{"formula": "orthorhombic InZrTaN4", "sg": "Imma, No. 74", "xc": "r²SCAN", "volume [Å³ per atom]": 13.2}